With rev-vdW-DF2//r2SCAN+rVV10, we obtain for the reaction OH(surface) + 1/2 F2(g) → F(surface) + 1/2 O2(g) + 1/2 H2(g) on AlN(10-10), with one OH on each top Al and one H on each top N, after replacing 1.1 OH per nm² by F (0.93 nm² cell) (remark: not checked against measurements; the starting surface has a lower form) a mean reaction energy (from zero up to this coverage) of -0.69 eV.